Calculated properties

At the MS2 level, potassium thallium oxide (KTlO₂) (P3̄m1, trigonal) shows a formation energy from the elements of -1.1 eV per atom.

At the HSE06 hybrid DFT level, SrTiNb2O8 (C2/m) shows a formation energy from the elements of -2.9 eV per atom.

At the HSE06 hybrid DFT level, hafnium aluminum nitride (Hf₂AlN) (R3̄m, rhombohedral) shows a formation energy from the elements of -1.1 eV per atom.

According to PET-MAD-S 1.6 (machine-learned potential), sodium aluminum sulfide (NaAlS₂) (I4̄m2, tetragonal) has a formation energy from the elements of -1.4 eV per atom.

According to r2SCAN meta-GGA, intermetallic Mn₂FeAl₃ (P4/mmm, tetragonal) (remark: doubtful) has a formation energy from the elements of -0.2 eV per atom.

According to DFT (PBEsol), cesium mercury indium chloride (CsHgInCl₆) (P312, trigonal) has a formation energy from the elements of -1.2 eV per atom.

According to rVV10, Ge₂Bi₂S₅ (P3̄m1, trigonal) has a formation energy from the elements of -0.4 eV per atom.

At the DFT (PBEsol) level, Hg4SSe2Te (I-42m) shows a formation energy from the elements of -0.2 eV per atom.

According to SG4, niobium selenide (NbSe₄) (P4/mcc, tetragonal) has a formation energy from the elements of -0.6 eV per atom.

At the DFT (PBEsol) level, lutetium aluminum gallium nitride (LuAl₂GaN₄) (Pmm2, orthorhombic) shows a formation energy from the elements of -1.2 eV per atom.

According to PET-MAD-S 1.6+D3(BJ) (machine-learned potential), strontium magnesium fluoride (SrMg₂F₆) (P3̄1m, trigonal) has a formation energy from the elements of -4.0 eV per atom.

According to DFT (PBEsol), NaICl2 (R-3m) has a formation energy from the elements of -1.0 eV per atom.